| Crystal | Symmetry | Case | Theory | Remark | Result |
|---|---|---|---|---|---|
| diamond (carbon) | - | In substitutional, in its lowest form at each charge | DD-r²SCAN | - | acceptor ionization energy (0/−) 1.80 eV; linear pressure coefficient of ε(0/-1) − E_VBM 2 meV/GPa; pressure coefficient of the energy separation from the (0/-1) level up to the CBM 3 meV/GPa |
| gas-phase dissociative ionization e⁻ + Nb(OMe)2 → Nb(OMe) + OCH3⁺ (rearranged) + 2 e⁻ | - | - | CCSD(T)//ωB97X-D3(BJ) | not checked against measurements | minimum energy thermochemically required for the reaction at 0 K 12.54 eV |
| gas-phase reaction Mn(iPr-amd)2 → Mn(iPr-amd) + iPr-amd | - | iPr-amd: N,N'-diisopropylacetamidinato | a collision-limit estimate on ωB97M-V//PBE0-D3(BJ) | not checked against measurements | log10 k∞ (s⁻¹), upper bound, 200 °C -24.2; log10 k∞ (s⁻¹), upper bound, 300 °C -16.3; log10 k∞ (s⁻¹), upper bound, 400 °C -10.8 |
| gaseous RuH2 | - | name: ruthenium dihydride | ωB97M-V//ωB97X-D3(BJ) | not checked against measurements | IP_vert 8.36 eV; adiabatic ionization potential with rearrangement of the cation 7.32 eV; EA_ad 1.06 eV; anion vertical detachment energy 2.08 eV |
| a-Si2N2O with NH2, OH and NH surface densities of 1.7, 3.4 and 3.4 nm⁻² | - | reaction O-H* + SiH4 → O-SiH3* + H2, 1.18 nm² cell, gas at 10 Pa | transition-state theory on optB88-vdW//r²SCAN+rVV10 | r2SCAN+rVV10 missed its lab check on sticking probabilities; its edge-sharing tetrahedra may be unusually reactive; one patch of a glass that a learned potential made; the slab has a lower form | Arrhenius activation energy Ea with the adsorbed state as initial state, T = 250 °C 1.29 eV; base-10 logarithm of the unimolecular rate constant from the adsorbed state in s⁻¹ at 250 °C -0.8; lg(k_rev/s⁻¹), T = 250 °C -7.8; log10 γ (γ = reaction probability per collision) at 250 °C -12.9 |
| PtAl2 | Fm-3m | Cl trapped at a vacancy of Al, Cl next to 4 Pt and 6 Al | r2SCAN | rough, from a coarse k-mesh | defect relaxation volume 6.9 Å³ |
| non-crystalline Si3N4 with 4.3 surface NH2 and 4.3 surface NH per square nanometer | - | MoCl5 adsorbed on a full inhibitor layer of 1,2,4-triazole (bound by triazole + NH2* → C2H2N3* + NH3; 3.4 per nm²), less one molecule per cell,, 1.16 nm² cell | r²SCAN+rVV10 | not checked against measurements; one patch of a glass that a learned potential made; the slab has a lower form | molecular adsorption energy (negative if bound) -1.61 eV |
| the reaction SiH2CH2CHCH2* → CH2CHCH2* + SiH2* on Co/Si-terminated CoSi2(110) | - | - | r²SCAN+rVV10//rev-vdW-DF2 | the same calculation in rev-vdW-DF2 missed its lab check; the barrier may be too low, as DFT didn't follow the whole path; a much lower path may exist | energy barrier for the surface reaction from the adsorbed initial state 1.15 eV |